First-principles data

Sr2KAsI2 (space group P-6m2) / HSE06@PBE / theoretical smallest direct gap: 1.696 eV